r²SCAN+rVV10 run on C3H3BrN2 (#14) finished: effective mass of holes in the a direction = 4.1 mₑ
DFT (r2SCAN) run on CaZn3F8 (Cm) finished: calcium electric field gradient (V_zz) = 1.65 ×10²¹ V/m², EFG asymmetry parameter η at the Ca site = 0.32, Ca quadrupolar coupling magnitude = 1.62 MHz, highest-frequency Ca NQR line = 0.344 MHz
r²SCAN+rVV10 run on Y8SiAs3Te4 (R-3m) finished: centre of gravity of the occupied As 4p states with respect to the Fermi energy = -3.25 eV, 5s orbital population per Te atom (occupied states) = 1.6, centre of gravity of the occupied Te 5s states with respect to the Fermi energy = -12.44 eV, 5p orbital population per Te atom (occupied states) = 4.6, centre of gravity of the occupied Te 5p states with respect to the Fermi energy = -4.07 eV
r²SCAN+U run on AgCuVO4 (Pnma) finished: 2p orbital population per O atom (occupied states) = 4.9, barycentre of the filled part of the O 2p band referenced to the valence band edge E_v = -3.36 eV
DFT (r2SCAN) run on TiVW14 (Cmmm) finished: volume = 15.7 Å³/atom
DFT (r2SCAN) run on Li6H5F (C2/m) finished: effective mass of electrons in the [10−1] direction = 0.29 mₑ, effective mass of electrons in the [101] direction = 0.82 mₑ, b-axis electron effective mass = 1.2 mₑ
r²SCAN+U run on SrCaMnF6 (#149) finished: net magnetization = 0.42 T
r²SCAN+U run on CuNiF5 (#2) finished: Cu magnetic moment = 0.71 Bohr magnetons, Ni magnetic moment = 1.20 Bohr magnetons
DFT (r2SCAN) run on CeAgO(AsO4) (#15) finished: volume = 15.9 Å³/atom
DFT (r2SCAN) run on Ta2NiSi (#38) finished: density of states at the Fermi energy = 0.69 per eV per atom
DFT (r2SCAN) run on ordered CaGa3.5Al0.5 (#115) finished: nearest-neighbour Ga–Ga distance = 2.45 Å, shortest Ga–Al distance = 2.60 Å, shortest Ca–Ga distance = 3.27 Å
r²SCAN+rVV10 run on C14H10Li2O6 (#14) finished: shortest H–O distance = 0.98 Å, shortest H–C distance = 1.08 Å, shortest C–O distance = 1.25 Å, nearest-neighbour C–C distance = 1.37 Å, shortest Li–O distance = 1.87 Å
r²SCAN+rVV10 run on Ag6TeS2 (#12) finished: volume-normalized absorption cross section of a small nanosphere in water (400–700 nm) = 12 μm²/μm³, volume-normalized absorption cross section of a small nanosphere in water (700–1350 nm) = 2.2 μm²/μm³
DFT (r2SCAN) run on Ti7Co3 (#186) finished: λ at the reflectance dip = 520 nm, reflectance at the dip = 55 %
r²SCAN+U shifted to the HSE06 gap run on ScMo2O6 (#4) finished: theoretical optical absorption onset relative to E_g = 0.31 eV, threshold energy for direct absorption of 10 per micrometer = 1.74 eV, absorption coefficient at 589 nm from direct transitions = 17 per μm, η_max of an ideal 0.5 μm thick solar cell (direct transitions only) = 22.3 %
DFT (r2SCAN) run on YHfNi2Al4 (#38) finished: C11 = 192 GPa, C12 = 107 GPa, C13 = 64.0 GPa, C22 = 221 GPa, C23 = 66.2 GPa, C33 = 208 GPa